DFT results

When the reaction O-H* + Ru(EtCp)(dmpd) → O-Ru(EtCp)* + Hdmpd (Ru(EtCp)(dmpd) = (2,4-dimethylpentadienyl)(ethylcyclopentadienyl)ruthenium) at a full inhibitor layer of bis(dimethylamino)dimethylsilane (bound by SiMe2(NMe2)2 + H* → SiC4H12N* + C2H7N; 2.1 per nm²), less one molecule per cell, on amorphous SiO2 with 4.1 OH/nm² (1.45 nm² surface unit cell, gas-phase pressure of 10 Pa) is calculated with transition-state theory on optB88-vdW//r2SCAN+rVV10 (remark: not checked against measurements; one patch of a glass that a learned potential made; the reference layer relaxed to a lower form; the slab has a lower form; with estimated vibrations), the Arrhenius-form activation energy for release of the gaseous product from the surface at 250 °C is 1.12 eV and the log10 k_des (k_des in s⁻¹) for the gaseous product at 250 °C is 8.8.